r²SCAN gives a (001)-oriented CaSrSi surface [Pnma] (top layer Sr, then Si) a surface energy γ of 0.70 J m⁻².
r2SCAN with HSE06 band edges predicts that a Zn monovacancy in Zn₅Se₄S [R3m] (at (0, 0, 0.2), Wyckoff 3a) (remark: further charges may be stable) has a (-/2-) thermodynamic transition level above the valence band edge of 1.10 eV and a (-/2-) thermodynamic transition level below the conduction band edge of 1.35 eV.
r²SCAN predicts that a (001)-oriented WGd₂O₆ surface [P2₁2₁2₁] (top layer O, then O, O and W) has a surface energy γ of 1.17 J m⁻².
r2SCAN+U gives a (010)-oriented Ni₄ZnO₅ surface [C2/m] (top layer Ni4ZnO5, then Ni4ZnO5) a vertical relaxation of surface oxygen (negative towards the centre of the slab) of -0.07 Å, a vertical relaxation of surface nickel (negative towards the centre of the slab) of -0.11 Å and a vertical relaxation of surface zinc (negative towards the centre of the slab) of -0.09 Å.